First-principles data

With DFT (r2SCAN), we obtain for Co2LuGe2 (I4/mmm) (under uniaxial strain of +3% in the [001] direction) (remark: without LO-TO splitting) a highest zone-center phonon of 315 cm⁻¹.
Calculations on AlInNi2Pt2Ti2 (P-4m2) (under uniaxial strain of -1% in the [001] direction) with DFT (r2SCAN) yield a density of states within about 0.2 eV of the Fermi level of 0.738 states/eV per atom.